We ran DFT-PBEsol on the band of the O-H stretch of OH bonded to Hf and Si (one mode per cell) at the reacting site before the step O-HfCl(OH)2* + H2O → O-Hf(OH)3* + HCl (earlier: HfCl4 binds at O-H and loses Cl as HCl, then H2O replaces the grafted group's Cl with OH, releasing HCl (twice)) on α-cristobalite SiO2(101) with 4.9 single silanols per nm² (1.6 nm² cell) and found that its mean internuclear distance r of the bonds taking part in the stretch is 0.983 Å.